DFT results

RhCo2Ni2Al5 (P4/mmm), (110) surface, 8.1 Å film | PBEsol | surface energy: 2.1 J/m²
rhombohedral TaNb2Co9 (No. 166), (0001) surface, t_film = 6.2 Å | PBEsol+SOC | surface energy: 2.9 J/m²
orthorhombic ordered W0.5Mo0.5Si0.5Ge1.5 (No. 38) | r2SCAN-L | volume: 15 Å³ per atom
rhombohedral ZrTi6Sn2Si2 (No. 160) | HSE06 (remark: doubtful: it includes the strain energy of another functional's geometry) | energy of formation: -0.5 eV per atom